First-principles data

[optB88-vdW//rev-vdW-DF2] the reaction N2H4* + Cl* → NH2NH* + HCl* on Rh(111) precovered with 4.0 Cl per nm², 1.01 nm² cell (remark: the same calculation in rev-vdW-DF2 missed its lab check on clean surfaces' barriers; an adsorbed state may be short-lived): activation barrier for the back reaction starting from separately adsorbed products = 0.24 eV